DFT results

Formula  Space group  System  Theory  Average volume per atom [Å3/atom]
CuCd2GaTe4  I-42m  -  PET-MAD-S 1.6 (machine-learned potential)  31.1
Ca$_2$CuGe$_2$  C2/m  -0.5% uniaxial strain along [100]  PET-OMat-S (machine-learned potential)  21.6